First-principles data

- GaAlP₂, (11-20)-oriented film, parent-cubic {110} orientation, with a thickness of about 8 Å: HSE06@PBE IP 6.03 eV
- TaNbVN₃ in P3m1, no. 156, neutral Nb_V, 24-site supercell: LAK density of states N(E) averaged over approximately EF ± 0.4 eV 0.086 states/eV per atom
- Cd2PCl, (11-20) film, about 9 Å thick (on the ordered crystal's own axes), with Sb for the outermost P: GGA-PBE theoretical minimum direct band gap 0.626 eV
- YScAl₂N₄ in Pmm2, no. 25: GGA-PBE direction-averaged hole mass mh (harmonic mean) 0.431 m0
- PbSnI4, sheet: HSEsol IP 6.64 eV
- PdCrSb₂, (10-10)-oriented film, ≈7 Å thick, Sb → As substitution at the outermost Sb sites: GGA-PBEsol density of states N(E) averaged over approximately EF ± 0.2 eV 0.557 states/eV per atom, spin polarization ratio near the Fermi energy 6.73 %, highest spin magnetic moment among all atomic sites 2.735 μ_B
- Ga8Te2Se5S in P3m1, Br substituting for Te (site 2 of 2), 25% Br: optB88-vdW theoretical highest occupied to lowest unoccupied eigenvalue gap 0.000 eV
- NaCu₂ in Fd-3m, no. 227, Pb_Na, 1 out of 8: PBEsol+SOC (remark: doubtful: it includes the strain energy of another functional's geometry) ΔE_sub -0.24 eV
- (10-10) Ti₃CN₂ surface in P-3m1, no. 164, 5.2 Å thick film: GGA-PBE workfunction 3.82 eV
- LuNi₂B₂C in I4/mmm, no. 139, neutral Cᵢ, 30-site supercell: GGA-PBE density of states N(E) averaged over approximately EF ± 0.4 eV 0.365 states/eV per atom
- LiCa₄GaAs₄ in Cm, no. 8, neutral V_Ca (6-fold site), 30-site supercell: GGA-PBE avg. 1NN radial relaxation around the defect (+ outward, − inward) 0.064 Å, displacement d_max of the most displaced host atom 0.328 Å
- Si₃H, free-standing 2D crystal, F substitution at the outermost H sites: GGA-PBE E_vac − E_CBM 5.72 eV
- Ag₉Ga₂Sn in P-3, no. 147: GGA-PBEsol density of states N(E) averaged over approximately EF ± 0.4 eV 0.304 states/eV per atom
- BaSrCa2Nb4O12 in I4mm: GGA-PBE (remark: doubtful: the cell and its end members may not have kept one structure) excess enthalpy over a mechanical mixture of P4mm BaCaNb₂O₆ and P4mm SrCaNb₂O₆ 0.315 meV/atom
- ZrGa2-type TiAl₂, neutral V_Al (site 1 of 3), 36-site supercell, μ_Ti at the Ti-rich limit: GGA-PBEsol defect formation energy 1.40 eV
- LiZnPS4 in I-4, Ge substituting for P, 1 in 5: GGA-PBEsol (remark: doubtful) cell spin magnetic moment 0.319 μ_B, highest spin magnetic moment among all atomic sites 0.026 μ_B
- (100) Pt₃Au₂Cu surface in C2/m, no. 12, 12.7 Å thick film: GGA-PBEsol mean nearest-neighbor separation 2.659 Å, film thickness t from the outermost nuclear positions 11.37 Å, smallest interatomic separation 2.608 Å
- LiZn₃ in P6₃/mmc, no. 194: DFT-LDA density of states N(E) averaged over approximately EF ± 0.4 eV 0.218 states/eV per atom
- CdZnSe₂ in R3m, no. 160, In_Cd, 1 out of 7: GGA-PBEsol (remark: doubtful: it includes the strain energy of another functional's geometry) ΔE_sub 0.93 eV
- TaAlB4 in Pmmm, Si substituting for Al, 1 in 4: GGA-PBE ΔE_sub 2.12 eV
- Li₂CO₃ in C2/m, no. 12: GGA-PBE effective mass of electrons 1.70 m0
- WMoS₄ in Pm, no. 6: revTPSS (remark: doubtful: it includes the strain energy of another functional's geometry) E_form -0.86 eV/atom
- NiAs-type CrSb in P63/mmc, (10-10) surface, 7.0 Å film: DFT-LDA (remark: doubtful: a reported test of magnetic order or of stability may not show what is said of it) spin polarization ratio near the Fermi energy 53.14 %
- Ca₃MgF₈ in Pm-3m, no. 221: PET-MAD-S 1.6 (machine-learned potential) atomic volume 12.6 Å3/atom